DFT results

crystal; space group; case; method; remark; result
trigonal C4 Nb2 Si1 Ti1; P3m1, no. 156; -; PBEsol; without LO-TO splitting; highest-frequency Γ mode without LO–TO splitting 703 cm-1
tetragonal La1 Mg2 Pt2; P4/mmm, no. 123; -; PBEsol; -; V/N 20.8 Å³ per atom
orthorhombic Cu1 La1 Rh1 Y1; Amm2, no. 38; -; HSE06; -; "density of states within about 0.2 eV of the Fermi energy 0.537 states/eV per atom; ⟨vF⟩ 4.887 10⁵ m/s"
orthorhombic Co4 Ni1 Pt3; C222, no. 21; -; optPBE-vdW; -; V/N 13.0 Å³ per atom
monoclinic N4 Nb3 Ta1; Cm, no. 8; -; HSE06; -; V/N 10.7 Å³ per atom
rhombohedral Mo1 O6 Zn3; R3, no. 146; biaxially strained by +2% in the (0001) plane; PBEsol; doubtful: two programs disagree under PBEsol; mean in-plane stress (negative in compression) 1.002 GPa
orthorhombic Ga2 Mg1 N4 Sn1; Pmm2, no. 25; -; PBEsol; without LO-TO splitting; highest-frequency Γ mode without LO–TO splitting 677 cm-1
trigonal Au2 P2 Zr1; P-3m1, no. 164; -; PBEsol; without LO-TO splitting; highest-frequency Γ mode without LO–TO splitting 307 cm-1